Calculated properties

r2SCAN run on Li4Ga3Si3O12Cl sodalite finished: highest polar longitudinal frequency = 1012 cm-1
r2SCAN and r2SCAN+rVV10 run on AgInAl4Se8 (No. 5) finished: highest polar longitudinal frequency = 419 cm-1
r2SCAN+U+rVV10 and HSE06 run on RbCoCl3 (No. 194) finished: highest polar longitudinal frequency = 286 cm-1
r2SCAN run on Ca5Ga2As6 (Pbam) finished: highest polar longitudinal frequency = 269 cm-1